First-principles data

CO2 adsorbed on bare α-Al2O3(0001), coverage 0.73 per nm², intact | r²SCAN+rVV10 | adsorption energy, defined as E(adsorbate/surface) − E(surface) − E(free adsorbate) -1.56 eV
atomic F adsorbed on α-cristobalite SiO2(101) with 4.9 Cl per nm², coverage of 0.61 × 10¹⁴ cm⁻² | r²SCAN+rVV10 (remark: not checked against measurements; at best metastable, as a reacted form is lower in r2SCAN+rVV10) | adsorption energy, defined as E(adsorbate/surface) − E(surface) − E(free adsorbate) -0.66 eV | ΔE$_{ads}$ relative to ½ F$_2$(g) 0.21 eV
N$_2$H$_4$ on Mo(110) with 8.0 preadsorbed O atoms per nm², 1.12 nm² of surface per periodic cell | rev-vdW-DF2 (remark: this method missed its lab check on clean surfaces) | energy of adsorption (negative = exothermic) -1.75 eV | change in adsorption energy relative to the clean surface (positive = weaker binding) -0.02 eV
adsorbed atomic N on (2×1) Si(100) in which every dimer has one NH$_2$ at one end and one H at the other, the NH$_2$ ends all on the same side of the row, coverage of 0.85 × 10¹⁴ cm⁻² | rev-vdW-DF2//r²SCAN+rVV10 (remark: not checked against measurements; the gap nearly closes, so it's sensitive to the cell and method; a bond of the surface opens) | adsorption energy, defined as E(adsorbate/surface) − E(surface) − E(free adsorbate) -5.30 eV | ΔE$_{ads}$ relative to ½ N$_2$(g) -0.14 eV
CH3OH adsorbed on Ru(0001) | r²SCAN+rVV10//rev-vdW-DF2 (remark: the same calculation in rev-vdW-DF2 missed its lab check) | energy of adsorption (negative = exothermic) -0.92 eV | E$_{form}$ (ref. CH$_4$(g), H$_2$O(g), H$_2$(g)) 0.36 eV
SiMe3(NHSiMe3) adsorbed on fluorinated monoclinic HfO2(-111), with 18.3 F per nm², molecular adsorbate, areal density 0.76 nm⁻² | HSE06-D3//r²SCAN+rVV10 (remark: not checked against measurements; the surface is metastable, as it has a lower form; a bond of the surface opens) | adsorption energy, defined as E(adsorbate/surface) − E(surface) − E(free adsorbate) -0.92 eV
adsorption system of Si$_2$Cl$_6$ on hydroxylated ZrO$_2$($\bar{1}$11) (monoclinic phase), 4.5 bridging OH nm^-2, molecular adsorbate, areal density 0.75 nm⁻² | ωB97M-V//r²SCAN+rVV10 (remark: not checked against measurements; partly dissociated, with a bond stretched by over 18%; a bond of the surface opens) | adsorption energy, defined as E(adsorbate/surface) − E(surface) − E(free adsorbate) -2.71 eV
EtI adsorbed on amorphous Si3N4 with 4.3 NH2 and 4.3 NH per nm², molecular adsorbate, areal density 0.86 nm⁻² | r²SCAN+rVV10 (remark: not checked against measurements; one small patch, and a learned potential made the glass; the surface is metastable, as it has a lower form) | adsorption energy, defined as E(adsorbate/surface) − E(surface) − E(free adsorbate) -0.56 eV